Computed values

formula, space group, system, method, remark, result
monoclinic hafnium oxide, -, "Si_Hf defect, charge state 0, optimized geometry with off-center Si", PBEsol, "rough, as an atom is too loosely held to be harmonic", on-site force constant of Si (softest direction) 20.0 eV/Å²; on-site force constant of Si (intermediate direction) 30.1 eV/Å²; on-site force constant of Si (stiffest direction) 33.5 eV/Å²
AlAs (aluminum arsenide), -, "Si_i defect, in the q = +2 charge state", HSE06, -, on-site force constant of Si (in any direction) 4.7 eV/Å²
c-boron nitride, -, "Si_B defect, in the q = +1 charge state", HSE06, -, on-site force constant of Si (in any direction) 49.5 eV/Å²
zinc-blende aluminum phosphide, -, "Si_Al defect, in the q = +1 charge state", r2SCAN, -, on-site force constant of Si (in any direction) 14.2 eV/Å²
alpha-Al2O3, R-3c, "Si on Al's site, charge -1", PBEsol, "rough, as a distortion around the defect is nearly unstable", on-site force constant of Si (softest direction) 6.8 eV/Å²; on-site force constant of Si (intermediate direction) 8.2 eV/Å²; on-site force constant of Si (stiffest direction) 9.0 eV/Å²
diamond (carbon), -, "Si_C defect, electrically neutral", PBEsol, -, on-site force constant of Si (in any direction) 50.0 eV/Å²
GaSb (gallium antimonide), -, "Si_Ga defect, in the q = +1 charge state", r2SCAN, -, on-site force constant of Si (in any direction) 9.6 eV/Å²
GaAs (gallium arsenide), -, "Si_i defect, in the q = +2 charge state", PBEsol, "from a small supercell, whose images affect the defect strongly", on-site force constant of Si (in any direction) 6.3 eV/Å²
Si (silicon), -, -, PBEsol, -, on-site force constant of Si (in any direction) 13.1 eV/Å²
AlN (aluminum nitride), -, "Si_i defect, in the q = +2 charge state", HSE06, "rough, as a distortion around the defect is nearly unstable", on-site force constant of Si (softest direction) 29.8 eV/Å²; on-site force constant of Si (intermediate direction) 29.8 eV/Å²; on-site force constant of Si (stiffest direction) 32.3 eV/Å²
GaN (gallium nitride), -, "Si_i defect, in the q = +4 charge state", r2SCAN, -, on-site force constant of Si (softest direction) 26.6 eV/Å²; on-site force constant of Si (intermediate direction) 28.1 eV/Å²; on-site force constant of Si (stiffest direction) 39.3 eV/Å²